Calculated properties

According to r2SCAN, CoGa2Se4 (space group I-4) has a volume per atom of 24 Å3/atom. According to r2SCAN, Rb2PdCr9S16 (space group P-1) has a net magnetization of 0.0 μB/atom. According to r2SCAN, Gd2B3C2 (space group Cmmm) has an incompressibility of 150 GPa. According to r2SCAN, Fe3CoB2 (space group Pma2) has a maximum local magnetic moment of 2.49 μB, a μ_0M_s of 1.82 T, an abs((N_↑ − N_↓)/(N_↑ + N_↓)) at EF of 60 % and an E(lowest non-FM order) − E(FM) of 94 meV per magnetic atom. According to r2SCAN, Mg(BrO3)2 (space group Fdd2) has a volume per atom of 13 Å3/atom. According to r2SCAN+D4 with independent particles and HSE06's gap, where absorption reaches 1 per μm, LiSbS2 (space group Pnma) (gap: HSE06, wavelength: 589, thickness: 500) has a photon energy at which the absorption coefficient reaches 1 μm⁻¹ of 2.47 eV. According to HSE06, Ba4HfSb2Se2S (space group R3m) has a calculated direct gap Eg^dir of 1.00 eV, a density ρ of 5.67 g/cm3 and an energy relative to competing phases of 27 meV/atom. At the PBE level, DyMoB3 (space group P21/m) shows a heat of formation of -0.6 eV atom⁻¹.